Simulation summary

Calculations on molybdic anhydride in P6_3 with mTASK yield a me* of 0.99 m_e.
With r2SCAN, we obtain for zinc tungsten oxide in P2/c (at 5 GPa) a me* of 1.45 m_e.